Formula & Symmetry & Theory & V/N [Å³/atom] \\
\hline
SnBaNa$_2$S$_4$ & I$\bar{4}$2m, tetragonal & r²SCAN & 26.6 \\